Computed values

orthorhombic Cd2Na3Cl7 [Cmc21] by r²SCAN -> n-type DOS effective mass 0.49 m0, NC (300 K) 8.7e+18 cm⁻³, energy separation between the two lowest conduction bands 0.90 eV, hole mass 6.5 m0, density of states effective mass of holes 11 m0, valence-band effective DOS at room temperature 9.7e+20 cm⁻³
cubic lithium antimonide [Fm-3m] by r²SCAN -> n-type DOS effective mass 0.81 m0, NC (300 K) 1.8e+19 cm⁻³, energy separation between the two lowest conduction bands 2.23 eV, hole mass 0.36 m0, density of states effective mass of holes 2.8 m0, valence-band effective DOS at room temperature 1.2e+20 cm⁻³
TlNpVCl6 [P-31c] by r2SCAN+U+rVV10 -> n-type DOS effective mass 25 m0, NC (300 K) 3.2e+21 cm⁻³, separation between the lowest conduction band and the next one of the same spin 0.00 eV, density of states effective mass of holes 17 m0, valence-band effective DOS at room temperature 1.7e+21 cm⁻³, valence-band separation Ev1 − Ev2 within the VBM spin channel 0.00 eV
triclinic C11H14N4O2 [P1] by r2SCAN+rVV10 -> n-type DOS effective mass 11 m0, NC (300 K) 8.6e+20 cm⁻³, energy separation between the two lowest conduction bands 0.05 eV, hole mass 11 m0, density of states effective mass of holes 9.9 m0, valence-band effective DOS at room temperature 7.8e+20 cm⁻³